Simulation summary

Task: estimate the PBE0-D3(BJ)//ωB97X-D3(BJ) result for the gas-phase dissociative electron attachment e⁻ + nBuOH → CH2CH2OH⁻ + C2H5 (parent molecule: 1-butanol) (remark: not checked against measurements).
Answer: 0 K thermochemical threshold energy 3.09 eV